r2SCAN gives Tb2Hf2O5Se2 (I4/mmm, No. 139) a highest principal lattice thermal conductivity (LTC) at 300 K from an r2SCAN phonon BTE calculation of 6.70 W m⁻¹ K⁻¹. r2SCAN+rVV10 gives KTeF5 (Pbcm, No. 57) a Fröhlich electron–LO-phonon coupling constant α for the conduction band of 4.13, an electron Fröhlich polaron binding energy E_pol of 196.1 meV, a phonon-renormalised electron mass (Fröhlich polaron) of 2.626 m_e, a Fröhlich αh of 7.80, a mean LO-phonon energy ELO of 45 meV and a zero-frequency permittivity ε(0) used in polaron modelling of 4.4. HSE06, on the structure from r2SCAN+U predicts that CrTiSbO6 (P42nm, No. 102) has a clamped-ion dielectric permittivity ε(∞) of 4.89. r2SCAN+rVV10 gives Sr4BiAsO (I4mm, No. 107) an a-axis lattice thermal conductivity at 300 K (r2SCAN, phonon BTE) of 2.08 W m⁻¹ K⁻¹, a lattice thermal conductivity along the b axis at 300 K (BTE, r2SCAN) of 2.08 W m⁻¹ K⁻¹, a κL,c(300 K) from DFT (r2SCAN) + phonon BTE of 1.53 W m⁻¹ K⁻¹, a phonon mean free path at which the normalized cumulative κL reaches 0.5 (BTE with r2SCAN, T = 300 K) of 22.7 nm, a κL (avg., isotopically pure, 300 K, r2SCAN-BTE) of 1.90 W m⁻¹ K⁻¹ and a four-phonon scattering rate of heat-carrying phonons normalized to their total rate at 300 K (Boltzmann equation, r2SCAN functional) of 10.7 %.